According to r2SCAN, ordered PbHf$_{0.5}$Zr$_{0.5}$O$_{3}$ [#148] (remark: doubtful: the cell and its end members may not have kept one structure) has a mixing energy relative to PbZrO$_{3}$ and PbHfO$_{3}$ in the R$\bar{3}$c structure of 0.047 meV atom⁻¹.